Calculated properties

When NaNbO3 (Pbcm) is measured, the band gap is 3.4 eV (photoconductivity). When NaNbO3 [P4mm] is calculated with TPSSh, the computed electronic band gap is 2.60 eV.
We ran LC-ωPBE on ordered GaP0.8Sb0.2 [I-4m2, tetragonal] (on the lattice of In5P4Sb) and found that its computed electronic band gap is 4.73 eV.
In experiments on Bi2O3 (phase not stated), the band gap is 2.8 eV (n-type electrode). We ran r2SCANh+SOC on HP-Bi2O3 [P31c] and found that its computed electronic band gap is 2.69 eV.
We ran HSE on Pt3S4Se2 [P3m1, trigonal] and found that its computed electronic band gap is 0.77 eV.
We ran LDA on Y3ScPt4Sb4 [P-43m, cubic] and found that its computed electronic band gap is 0.62 eV.
When FrKI2 [R-3m, rhombohedral] (+3% biaxial strain in the (0001) plane, other dimensions held) is calculated with HSE, the computed electronic band gap is 4.45 eV.
We ran HSE on Rb5AgO2Te [P4/mmm, tetragonal] and found that its computed electronic band gap is 2.39 eV.
When ordered NaBr0.5Cl0.5 [P4/mmm, tetragonal] is calculated with HSE, the computed electronic band gap is 5.75 eV.
When Ta2AuAl [Cmm2, orthorhombic] (on the lattice of Ta2AuZn) is calculated with rSCAN, the computed electronic band gap is 0.00 eV.
When Cs2H2S [I4/mmm, tetragonal] (on the lattice of Rb2H2S) is calculated with HSE, the computed electronic band gap is 3.55 eV.
When Al2NP [Pmc21] is calculated with DD-RSH-CAM, the computed electronic band gap is 1.44 eV.
We ran HSEsol on Sc3ZnAl2 [P4/mmm, tetragonal] (+3% biaxial strain in the (110) plane, other dimensions held) and found that its computed electronic band gap is 0.00 eV.
When ZnHfN2 [P3m1, trigonal] (at 15 GPa) is calculated with r²SCAN, the computed electronic band gap is 2.70 eV.
We ran HSE on Sc2GeSb2Te7 [P-3m1, trigonal] (+2% biaxial strain in the (0001) plane, other dimensions held) and found that its computed electronic band gap is 0.83 eV.
We ran RS-DDH on CdZnTe2 [Pmm2] (+1% biaxial strain in the (001) plane) and found that its computed electronic band gap is 1.68 eV.
We ran sX-LDA on WMo2Pt [P4_2/mmc, tetragonal] and found that its computed electronic band gap is 0.00 eV.
When Ca6SnO8 [Fm-3m, cubic] is calculated with r2SCAN+D3(BJ), the computed electronic band gap is 3.87 eV.
When ordered LaAs0.5Sb0.5 [R-3m, rhombohedral] is calculated with HISS, the computed electronic band gap is 0.00 eV.
When RhPtZnCd [Pmmm, orthorhombic] (on the lattice of RhPtZnIn) is calculated with r²SCAN, the computed electronic band gap is 0.00 eV.
When MgHfO3 [R3c, rhombohedral] (on the lattice of MgTiO3) is calculated with HSE, the computed electronic band gap is 7.31 eV.
We ran HSE06+D3(BJ) on AsFCl2 [Cm, monoclinic] (remark: doubtful: it relaxed to a cell whose proportions differ from the given one's by over 8%) and found that its computed electronic band gap is 5.08 eV.
We ran r2SCAN+D3(BJ)-ATM on Ti2Mo2S5Te3 [P3m1, trigonal] (+2.25% uniaxial strain along [1-100], other dimensions held) and found that its computed electronic band gap is 0.00 eV.
Experimentally, unstrained LaNi3Cu2 (Haucke compound, P6/mmm) has a band gap of 0 eV (a metal, no gap). We ran HSE on LaNi3Cu2 [P6/mmm, hexagonal] (-1.2% biaxial strain in the (0001) plane) and found that its computed electronic band gap is 0.00 eV.
Experiment gives unstrained NbSi2 (P6222) a band gap of 0 eV (a metal, no gap). We ran LDA on NbSi2 [Cmcm] (-1.2% biaxial strain in the (001) plane) and found that its computed electronic band gap is 0.00 eV.